crystal & symmetry & method & cell volume per atom [Å^3/atom] \\
\hline
SrRh$_2$B$_2$N & I4/mmm & HSEsol & 12.1 \\